TiBe in Pm-3m was studied in anisotropic Eliashberg theory in PBEsol, where its critical temperature within the anisotropic Migdal–Eliashberg formalism equals 0.0 K.